F6 H1 Hg2 (C2/m) by DFT-r2SCAN => unscreened Drude plasma energy 2.38 eV, lowest principal unscreened plasma frequency 0.23 eV, energy of the lowest plasmon mode 2.43 eV, onset of interband transitions 0.90 eV, transparency window width above the plasmon energy 2.00 eV, percentage of solar radiation absorbed by an opaque slab 72 %
Cr1 Mn1 Ta4 (P4/mmm) by DFT-r2SCAN => unscreened Drude plasma energy 5.53 eV, lowest principal unscreened plasma frequency 4.16 eV, energy of the lowest plasmon mode 22.11 eV, percentage of solar radiation absorbed by an opaque slab 40 %, visible light transmittance of a 10 nm film 13 %, spectral width of the indefinite-permittivity range 0.00 eV
Pd1 Sb2 Ti6 (P-62m) by DFT-r2SCAN => unscreened Drude plasma energy 2.92 eV, lowest principal unscreened plasma frequency 1.46 eV, energy of the lowest plasmon mode 16.83 eV, localised surface plasmon Q factor (−ε1/ε2) for 633 nm light 0.07, percentage of solar radiation absorbed by an opaque slab 42 %, visible light transmittance of a 10 nm film 24 %
Ni8B2As (C2/m) by DFT-r2SCAN => unscreened Drude plasma energy 3.71 eV, lowest principal unscreened plasma frequency 2.91 eV, energy of the lowest plasmon mode 18.64 eV, localised surface plasmon Q factor (−ε1/ε2) for 633 nm light 0.32, percentage of solar radiation absorbed by an opaque slab 37 %, visible light transmittance of a 10 nm film 24 %